formula & space group & functional & result \\
\hline
tetragonal AcCuGa$_6$ & P4/mmm & r²SCAN & C$_{abs}$/V of a small sphere in water (400–700 nm) 9.9 μm²/μm³; C$_{abs}$/V of a small sphere in water (700–1350 nm) 4.0 μm²/μm³ \\
orthorhombic CuInSc & Pmma & r²SCAN & volume per atom 19 Å³/atom \\
hexagonal Ga$_3$Hf$_4$ & P6/mmm & r²SCAN & worst-axis ρ$_{0λ}$ 36.8 ×10⁻¹⁶ Ω m² \\
Cs3Ag2AcF9 & P-3m1 & r²SCAN & calculated band gap including spin-orbit coupling 0.00 eV \\